First-principles data

Q: What does r²SCAN+rVV10 give for octylphosphonic acid adsorbed on a-Si3N4 with 4.3 NH2/nm² and 4.3 NH/nm² (2.33 nm² supercell) (remark: one patch of a glass that a learned potential made; the slab has a lower form)?
A: The d_min(H_molecule–N_surface) is 1.41 angstrom, the d_min(O_molecule–H_surface) is 1.77 angstrom, the maximum adsorption-induced O–H bond stretching in the molecule is 15 % and the net Bader charge on the adsorbed molecule is -0.19 e.